compound  symmetry  method  energy separation to the next valence band of the same spin [eV]
alpha-Cu₂P₂O₇  C2/c  DFT-r2SCAN  0.00
monoclinic Li2 Pu1 Se4 Tl2  C2/m  r2SCAN+rVV10  0.36
matlockite-type GdOCl  -  DFT-r2SCAN  0.00
monoclinic Cl4 Cs2 F2 Re1  C2/m  r2SCAN+rVV10  0.04
monoclinic Co3 Cr1 Li3 O8  C2/m  r2SCAN+U  0.00
CoMn2O4  P1  r2SCAN+U  0.02
monoclinic F6 In2 V1  P2₁/c  r2SCAN+U  0.03
Pm6CrSi2S14  P1  DFT-r2SCAN  1.21
monoclinic Ba3 O6 Rh1  C2/m  DFT-r2SCAN  0.11
monoclinic Ir1 O6 Pd1 Sr3  C2/c  DFT-r2SCAN  0.15
Co2IrO6  P42/mnm  r2SCAN+U  0.16
trigonal Cu1 F6 Ni1 Pb1  P3̄1c  r2SCAN+U  0.00